First-principles data

When NaCaYCdF8 (Pmmm) is calculated with r²SCAN, the heat of formation is -3.7 eV per atom.

When Rb3InO3 (P21/c) is calculated with r²SCAN, the heat of formation is -1.5 eV per atom.

We ran r²SCAN on VPd5 (Cmmm) and found that its heat of formation is -0.2 eV per atom.

When HfNb2Re (Immm) is calculated with r²SCAN, the heat of formation is -0.2 eV per atom.

When Sc8ZrN6 (R-3) is calculated with LDA, the heat of formation is -1.9 eV per atom.

When Sm3TaO4Br6 (P63/m) is calculated with r2SCAN+rVV10, the heat of formation is -2.8 eV per atom.

When Ca2Pd6Sb (R-3m) is calculated with r²SCAN, the heat of formation is -0.7 eV per atom.

When In3AsS3 (Cm) is calculated with r²SCAN, the heat of formation is -0.6 eV per atom.

We ran r²SCAN on Ti2NbZn (I4/mmm) and found that its heat of formation is -0.1 eV per atom.

We ran r²SCAN on Ba4AuSn11O16 (P1) and found that its heat of formation is -1.7 eV per atom.

When O3-NaRhO2 is calculated with r²SCAN, the heat of formation is -1.4 eV per atom.

When AgAuTe (C2/m) is calculated with r²SCAN, the heat of formation is -0.1 eV per atom.

When FeB-type zirconium monogermanide is calculated with LDA, the heat of formation is -0.9 eV per atom.

When PrMn2GeSi (I4mm) is calculated with r²SCAN, the heat of formation is -0.6 eV per atom.

We ran r2SCAN+rVV10 on ScZr2N3 (Immm) and found that its heat of formation is -2.1 eV per atom.

We ran HSE on Y3CoO6 (Cmc21) and found that its heat of formation is -3.1 eV per atom.

When Zr12Si3O28(PO4)Cl (C2) (no spin) is calculated with r²SCAN, the heat of formation is -3.3 eV per atom.

We ran r²SCAN on Sc8Sb4S3 (R-3m) and found that its heat of formation is -1.3 eV per atom.

We ran HSE06+D3 on CuHg2AlSe4 (I-4) and found that its heat of formation is -0.5 eV per atom.

When KInTe2 (I4/mcm) is calculated with HSE, the heat of formation is -0.8 eV per atom.

When Sr2Al2SiO7 (P21) is calculated with HSE, the heat of formation is -3.2 eV per atom. As measured, Sr2Al2SiO7 (P-421m) has a formation enthalpy of -941.83 kcal/mol, or -3.4035 eV/atom (298 K).

We ran r²SCAN on V2Fe3Pt3 (P4/mmm) and found that its heat of formation is -0.4 eV per atom.

We ran r2SCAN+rVV10 on ErAgS2 (I41md) and found that its heat of formation is -1.6 eV per atom.

When YCu4Ge2 (P42/mnm) is calculated with r²SCAN, the heat of formation is -0.4 eV per atom.